First-principles data

Within DFT-HSE06, $\mathrm{V_{Ga}}$-$\mathrm{Mn_{Ga}}$ in GaN is found to have a net spin moment at charge -2 of 3 μ_B and a net spin moment at charge -3 of 4 μ_B.
Sc$_{2}$InO [Cmcm] was studied in DFT-r2SCAN, where its ΔE$_{f}$ equals -1.9 eV per atom.
Within r²SCAN with HSE06 band edges, a $\mathrm{Sm_{Cs}}$ center in CsSm(CO$_{3}$)$_{2}$ [C2/c] (optimal growth conditions for forming the defect) (remark: further charges may be stable) is found to have a defect formation energy at mid-gap of 1.98 eV.
K on Ba's site in BaBiSbO6 [P-31c] was studied in r²SCAN with HSE06 band edges, where its FWHM at room temperature of the luminescence from electron capture by a centre of charge 0 equals 0.62 eV.
A $\mathrm{H_{i}}$ center in Mg$_{3}$Al$_{2}$Si$_{3}$O$_{12}$ garnet (optimal growth conditions for forming the defect) was studied in r²SCAN with HSE06 band edges, where its formation energy at the VBM for charge state +1 equals -1.96 eV and its formation energy at the VBM for charge state -1 equals 7.74 eV.
Within DFT-HSE06, Fe$_{2}$O(SO$_{4}$)$_{2}$ (110) [C2/m] (top layer a half-occupied layer of O, then O, S, a half-occupied layer of O and Fe, from the bulk band edges) is found to have an ionization potential (IP) of 9.9 eV.
1T-ZrS$_{2}$ (0001) (top layer S, then Zr, from the bulk band edges) was studied in r²SCAN+rVV10, where its EA equals 5.4 eV.
Within DFT-r2SCAN, $\mathrm{Se_{As}}$-$\mathrm{S_{As}}$ in GaAs is found to have a binding energy of the complex (($\mathrm{S_{As}}$–$\mathrm{Se_{As}}$)[2+] formed from $\mathrm{S_{As}}$[+] + $\mathrm{Se_{As}}$[+], > 0 is attractive) of -0.27 eV.
N on Se's site in Sb2Se3 [C2/m] (site 4i at 0.12 0 0.96, in the growth that favours it most) was studied in r²SCAN+rVV10 with HSE06 band edges, where its formation energy at the VBM for charge state 0 equals 2.87 eV and its formation energy at the VBM for charge state -1 equals 2.87 eV.
Within DFT-HSE06, the (0001) surface of Ba(ClO4)2·3H2O [P63/m] (ending in O over 3 O, from the bulk band edges) is found to have an EA of 1.4 eV.
Sc$_{3}$NiAl$_{3}$Ge$_{2}$ (10$\bar{1}$0) [P$\bar{6}$2m] (top layer Sc, then Ge) was studied in DFT-r2SCAN, where its Δz of surface Sc (positive away from the slab center) equals -0.13 Å.
BaPdAuIn$_{2}$ (100) [P4/nmm] (top layer BaPdAuIn$_{2}$, then BaPdAuIn$_{2}$) was studied in DFT-r2SCAN, where its surface formation energy equals 0.8 J m-2.